DFT results

- Zn3Rh (P6_3/mmc): r2SCAN intraband plasma frequency 6.22 eV, r.m.s. Fermi speed 7.39 ×10⁵ m/s, ρλ 9.86 ×10⁻¹⁶ Ω m², ωp,min 5.62 eV, maximum Drude plasma frequency 7.28 eV, ρ × λ (best axis) 7.60 ×10⁻¹⁶ Ω m²
- Pd14MnMg (P4/mmm): r2SCAN intraband plasma frequency 4.80 eV, r.m.s. Fermi speed 3.64 ×10⁵ m/s, ρλ 9.61 ×10⁻¹⁶ Ω m², ωp,min 4.24 eV, maximum Drude plasma frequency 5.06 eV, ρ × λ (best axis) 8.84 ×10⁻¹⁶ Ω m²
- GaAgLa4 (P4/mcc): r2SCAN intraband plasma frequency 2.89 eV, r.m.s. Fermi speed 2.96 ×10⁵ m/s, ρλ 19.2 ×10⁻¹⁶ Ω m², ωp,min 2.22 eV, maximum Drude plasma frequency 3.90 eV, ρ × λ (best axis) 11.0 ×10⁻¹⁶ Ω m²
- Sr2Pd4AgGa3 (P-4m2): r2SCAN intraband plasma frequency 4.71 eV, r.m.s. Fermi speed 6.08 ×10⁵ m/s, ρλ 14.1 ×10⁻¹⁶ Ω m², ωp,min 3.67 eV, maximum Drude plasma frequency 5.15 eV, ρ × λ (best axis) 11.7 ×10⁻¹⁶ Ω m²
- ZrCrAl4 (Pmma): r2SCAN intraband plasma frequency 2.25 eV, r.m.s. Fermi speed 2.88 ×10⁵ m/s, ρλ 31.6 ×10⁻¹⁶ Ω m², ωp,min 1.58 eV, maximum Drude plasma frequency 2.58 eV, ρ × λ (best axis) 25.1 ×10⁻¹⁶ Ω m²
- Sc5CP2 (Pbam): r2SCAN intraband plasma frequency 2.19 eV, r.m.s. Fermi speed 2.36 ×10⁵ m/s, ρλ 26.1 ×10⁻¹⁶ Ω m², ωp,min 1.56 eV, maximum Drude plasma frequency 2.81 eV, ρ × λ (best axis) 17.0 ×10⁻¹⁶ Ω m²
- Hf2S (P-3m1): r2SCAN intraband plasma frequency 3.47 eV, r.m.s. Fermi speed 6.19 ×10⁵ m/s, ρλ 26.6 ×10⁻¹⁶ Ω m², ωp,min 3.03 eV, maximum Drude plasma frequency 4.22 eV, ρ × λ (best axis) 20.1 ×10⁻¹⁶ Ω m²
- C15 Be2Ta: r2SCAN intraband plasma frequency 3.50 eV, r.m.s. Fermi speed 3.77 ×10⁵ m/s, ρλ 16.0 ×10⁻¹⁶ Ω m²